Computed values

crystal; space group; system; measured; theory; remark; calculated E_gap [eV]
NH4I; Imm2; -; -; DFT (PBEsol); -; 3.83
Cd2Zn3SSe4; Cm; -; -; hybrid DFT (HSE06); -; 1.97
HfS2; R-3m; -; HfS2 (hexagonal): band gap = 2.0 eV (indirect); evGW0@PBEsol; doubtful: the step to a band edge, which was taken from another method's bands, may not hold here; 2.01
Hf2ZrS2Se4; C2/m; -1% biaxial strain in the (001) plane; -; TASK; -; 1.25
CuLa2O4; Cmce; -; -; hybrid DFT (HSE06); -; 0.00
LaAcCs2SeS3; Pm; -; -; B3PW91; -; 3.73
HfTiCN; I41md; on the lattice of HfZrCN; -; HISS; -; 0.00
Zn2HgMgTe4; P3m1; -; -; WC; -; 0.35
FrPbF3; Pm-3m; -; -; WC; -; 2.76
ordered Ba2Zn0.5Cd0.5; Cmmm; -; -; r²SCAN+SOC; -; 0.00
Ga2TaF8; C2/m; -; -; hybrid DFT (HSE06); -; 0.00
OF2; I4_1/amd; pressurized to 0.5 GPa; -; HSE06+D3; -; 6.03
Sn2Mo3V3; R32; lattice fixed to that of V3Mo3Ge2; -; LAK; -; 0.00
In3Co2Ni; P4/mmm; -; -; PBEsol+SOC; -; 0.00
CuTaGe; P4/nmm; -; -; DFT-LDA; -; 0.00
Rh2V5Ta; P-4m2; -; -; DFT (r2SCAN); -; 0.00